Computed values

Crystal & Space group & Method & Remark & Highest zone-center phonon [cm⁻¹] \\
\hline
Ga2Al3NSb4 & R3m & SevenNet-l3i5 (machine-learned potential) & without LO-TO splitting & 564 \\
ScHfIrCo & F-43m, cubic & LDA & without LO-TO splitting & 258 \\
TaPd6Bi & P4/mmm, tetragonal & PBEsol & without LO-TO splitting & 210 \\
ordered Hg0.25Mg0.75S & R3m, rhombohedral & r2SCAN & without LO-TO splitting & 396 \\
K2PdH6 & Fm-3m & LDA & without LO-TO splitting & 1972 \\
C3H6S & P21/c & rVV10 & without LO-TO splitting & 3025 \\
Na2YSbO4 & P2/m, monoclinic & MACE-MPA-0 (machine-learned potential) & without LO-TO splitting & 458 \\
MgTi3Ir4 & R-3m, rhombohedral & HSE06 & without LO-TO splitting & 328 \\
CuHfN2 & I41/amd, tetragonal & PET-MAD-S 1.6 (machine-learned potential) & without LO-TO splitting & 657 \\
potarite (PdHg) & P4/mmm & r2SCAN & without LO-TO splitting & 155 \\
PbHg2S2Se & Cmc21, orthorhombic & PET-OMat-S (machine-learned potential) & without LO-TO splitting & 251 \\
Fe4Co3Mn & Pmmm, orthorhombic & PBEsol & doubtful; without LO-TO splitting & 290 \\
IrGe & P21/c & PET-OMat-S (machine-learned potential) & without LO-TO splitting & 274 \\
MgSn2As2 & R-3m & PBEsol & without LO-TO splitting & 202 \\
GaAl7P2As6 & Pm, monoclinic & PET-OMAD-S (machine-learned potential) & without LO-TO splitting & 419 \\
Tl2CaMn2Te4 & C2/m, monoclinic & PET-OMat-S (machine-learned potential) & without LO-TO splitting & 198 \\